PBEsol gives In_Au⁰ (next to 1 Bi, 6 In and 1 Sn) in Au2In2SnBi [#160] (24-atom supercell) a density of states within about 0.4 eV of the Fermi level of 0.422 states/eV per atom.
HSE06 predicts that Ag substituting for Au (3-fold site) in Y3Au4Si4 [Immm] (25% Ag) has a density of states within about 0.4 eV of the Fermi level of 0.301 states/eV per atom.
HSE06 gives Cu_Al in AlB2 [#191] (on 1 of 8 sublattice sites) a density of states within about 0.4 eV of the Fermi level of 0.096 states/eV per atom.
r²SCAN+D4 predicts that Sr3Ag3Zn8 [#12] has a density of states within about 0.4 eV of the Fermi level of 0.439 states/eV per atom.